With DD-r2SCAN + one-dimensional multiphonon theory with HSE06 coupling, we obtain for a complex of an O vacancy and a S atom occupying an O lattice site in ZnO (zinc oxide) (spin state with total moment 0 μB for defect charge +2 and 1 μB for defect charge +1, metastable form of the defect at charge +1) (remark: one charge is never the lowest (negative U); such values missed their lab check badly, and real capture can be far faster) a direct nonradiative multiphonon hole capture cross section at T = 300 K, initial charge state +1 of 6.3e-23 cm².
With GGA-PBEsol, we obtain for Cr on Hf's site in monoclinic HfO2 (P21/c) (charge -1, 3 unpaired electrons) a Cr–O distance (7th nearest O atom) of 2.70 Å and a bond-stretching force constant k between Cr and its 7th closest O atom of -1.2 eV/Å².
With LDA on r2SCAN+rVV10 geometries, we obtain for a shorted capacitor of polar (Pca21) Hf0.5Zr0.5O2 (001) between N-ended TiN(111) electrodes (8 cation planes thick, ordered alloy, rock-salt TiN strained to fit the film, abrupt single-domain model, polarization counted from cubic fluorite, with 1/2 H added for each outermost cation at its top interface, at the top electrode) (remark: the same calculation in r2SCAN+rVV10 missed its lab check; an electrode reconstructed; includes any change in the interface's bonding) an n-type Schottky barrier for P away from the electrode relative to P toward it of -1.81 eV.
With rev-vdW-DF2//r2SCAN+rVV10, we obtain for initially bare bixbyite-type Y2O3(111) after O → 2 Br exchange at 1.5 O sites per nm² (1.94 nm² supercell) a surface-modification-induced change in vacuum level relative to the electrostatic potential at the slab center of 0.94 eV.
Calculations on a Zn atom (bonded to 4 O at 1.94 to 2.27 Å) in amorphous indium-zinc oxide (1:2 In:Zn) (melt-quench model no. 3, without defects) with HSE06 on r2SCAN geometries (remark: such values missed their lab check; a learned potential made the glass) yield an electric quadrupole interaction constant C_Q(⁶⁷Zn) of 35.0 MHz.
Calculations on the elementary step CH3CH(CH3)OH* → CH3CH(CH2)OH* + H* on the Ru(0001) surface precovered by 1.9 chd nm⁻² (1.59 nm² cell, chd: 1,3-cyclohexadiene) with harmonic transition-state theory on r2SCAN+rVV10//rev-vdW-DF2 (remark: the same calculation in rev-vdW-DF2 missed its lab check on clean surfaces' barriers; any barrier to entering the layer is left out; may be too fast, as any rise to the separated fragments isn't counted) yield a log10 of the reactive sticking probability at 300 °C, assuming no blocking by the layer of -3.3.
Calculations on the removal of one surface atom as Ir(g) on initially bare Ir(100), after adsorbing 3.4 S per nm² (1.18 nm² cell) with rev-vdW-DF2//r2SCAN+rVV10 (remark: not checked against measurements; an upper bound) yield a lowest removal energy found among the sites, with any ligands supplied by the surface of 8.37 eV.
With r²SCAN, we obtain for an O atom (bonded to 3 Ga; 3.61 Å from the defect) at an O vacancy holding two H (charge +2; as one H on metal and a hydroxyl; the missing O was bonded to 1 In, 1 Ga and 2 Zn; nearest metals Zn at 1.9 Å, Zn at 2.0 Å, Ga at 2.2 Å, In at 2.4 Å and Ga at 3.5 Å) in amorphous In-Ga-Zn oxide (In:Ga:Zn = 1:4:1) (remark: such values missed their lab check; a learned potential made the glass; the structure isn't a minimum in HSE06) a ¹⁷O quadrupolar coupling constant C_Q of 5.59 MHz and a ηQ of 0.69.
Calculations on La on Hf's site next to Ti on Hf's site in HfSiO4 (I41/amd) (charge +1, spin 1, about C1 symmetry, nucleus: O with 1 Si at 1.64 Å and 1 Hf at 2.07 Å, with the most spin) with PBEsol on HSE06 geometries yield a Fermi contact hyperfine coupling a_iso of ¹⁷O of -17.3 MHz, an anisotropic ¹⁷O hyperfine coupling constant b (A∥ = a + 2b) of -38.1 MHz, a ¹⁷O NQCC of -6.73 MHz and a spin density integrated over the atom's Voronoi cell of 0.475 electrons.
With BEEF-vdW on rev-vdW-DF2 geometries, we obtain for an ordered monolayer of the carboxylic acid C11H5F17O2 (R-COOH → RCOO* + ½ H2, R = 1H,1H,2H,2H-perfluorodecyl) on unmodified platinum (111) (3 molecules/nm², 1 per cell) (remark: this kind of calculation missed its lab check; such changes were mostly too negative) a coating-induced work function change of 0.11 eV.
Calculations on SiH3CH3/Si-terminated CoSi2(111) with an Cl precoverage of 9.9 nm⁻² (supercell area of 1.12 nm²) with optB88-vdW//rev-vdW-DF2 (remark: the same calculation in rev-vdW-DF2 missed its lab check on clean surfaces; the surface itself rearranges; the layer has a lower arrangement that the search missed; may include a further rebuilding of the surface) yield an adsorption energy E_ads (negative = bound) of -0.33 eV and a change in adsorbate binding energy from the clean surface (positive = weakened, negative = strengthened) of 0.02 eV.
Calculations on a Ga atom (with a share of the trapped electrons; neighbours O at 1.88, 1.90 and 1.91 Å; nearest metal In at 2.68 Å; 1.76 Å from the defect) at an O vacancy (charge 0; the missing O was bonded to 1 In, 2 Ga and 1 Zn; nearest metals Ga at 1.8 Å, In at 1.8 Å, Zn at 2.5 Å, Ga at 2.5 Å and Ga at 3.5 Å) in amorphous 3:2:1 indium-gallium-zinc oxide with LAK ΔSCF on r2SCAN geometries (remark: not checked against measurements; a learned potential made the glass) yield a Ga 2p core-level binding energy shift relative to the Ga average in the defect-free film of -0.20 eV.
With r²SCAN, we obtain for Pbcn-phase Hf0.5Zr0.5O2 with Sn substituting 6.25% of the cations (film constrained in plane to the (001) net of the polar phase, biaxially strained by -2%, own lowest-energy orientation, alloy modeled by one Hf15Zr15Sn2O64 SQS) (remark: not checked against measurements) a computed VBM–CBM gap (counting any defect levels) of 4.81 eV.
Calculations on the reaction Rh(EtCp)(chd)* → Rh(cyclo[CH2CHCHCHCHCH])(EtCp)* + H* on Rh(211) precovered with 1.1 (EtCp) per nm² (1.78 nm² cell, chd: 1,3-cyclohexadiene) with r2SCAN+rVV10//rev-vdW-DF2 (remark: the same calculation in rev-vdW-DF2 missed its lab check on clean surfaces' barriers; the slab's lower magnetic state isn't used) yield a transition-state level on the energy profile, with the gas-phase reactant as zero of -3.23 eV and a transition-state destabilization relative to the clean surface, both energies referenced to the gas (positive = less stable) of 0.45 eV.
Calculations on Si3Ge (P-4m2) with Mg on 2.08% of the Si sites (7.5×10²⁰ cm⁻³) (ordered alloy, periodic array of neutral dopants, site beside 2 Si and 2 Ge, at the undoped r2SCAN lattice, site symmetry mm2, no spin-orbit coupling) with HSE06 on r2SCAN geometries (remark: not checked against measurements; its carriers are neither clearly free nor bound; the valence band edge is ill-defined) yield a computed mean energy of the 2nd-lowest spin-minority impurity band within the band gap above the VB edge of 0.38 eV, a computed E_min − E_VBM of the second-lowest minority-spin in-gap impurity band of 0.24 eV, a computed top of the second-lowest minority-spin impurity band in the gap above the valence band edge of 0.50 eV, a filling of the second-lowest minority-spin dopant-induced band in the gap of 0.0 %, a Mg weight of the second-lowest minority-spin in-gap impurity band of 4 % and a weight of the second-lowest minority-spin in-gap impurity band on the atoms neighboring Mg of 34 %.
With r²SCAN, we obtain for an O atom (bonded to 2 In and 1 Ga; 3.17 Å from the defect) at an O vacancy holding one H (charge -1; as H on metal; the missing O was bonded to 2 In, 1 Ga and 1 Zn; nearest metals In at 1.8 Å, In at 2.2 Å, Ga at 2.4 Å, Zn at 2.8 Å and Zn at 3.4 Å) in amorphous 2:1:3 indium-gallium-zinc oxide (remark: such values missed their lab check; a learned potential made the glass; it may ionize in a larger cell; metals trap two of the electrons, and in HSE06 such forms are almost never as stable as charge +1; includes a lasting rearrangement of the glass) a ¹⁷O quadrupolar coupling constant C_Q of 5.11 MHz and a ηQ of 0.08.